First-principles data

harmonic transition-state theory on RPBE//rev-vdW-DF2 predicts that H elimination from adsorbed Ru(C₆H₆)(chd), giving Ru(cyclo[CCHCHCHCHCH])(chd)* and H*, on Ru(101̄5) at a CO precoverage of 5.9 nm⁻² (1.69 nm² cell, chd: 1,3-cyclohexadiene) (remark: any barrier to entering the layer is left out; may be too fast, as any rise to the separated fragments isn't counted) has a log10 of the reaction probability per collision from the gas (300 °C, if the layer doesn't block it) of -8.9.
harmonic transition-state theory on RPBE//rev-vdW-DF2 gives the reaction MoCp(CO)2(NO)* → MoCp(CO)2* + NO* on Mo(321) precovered with 10.8 H per nm² (1.67 nm² cell) (remark: a lower path, on which other bonds change too, may exist; may be too fast, as any rise to the separated fragments isn't counted) a log10 of the reaction probability per collision from the gas (300 °C, if the layer doesn't block it) of -3.2.